DFT results

DFT-r2SCAN run on HFeO2 (Cmcm, #63) (remark: not the ground state) finished: total magnetic moment per atom = 1.2 μB per atom
MACE-MPA-0 (machine-learned potential) run on Nb2SiC (P4/mmm), +2% biaxial strain in the (001) plane finished: mean atomic volume = 14 Å^3/atom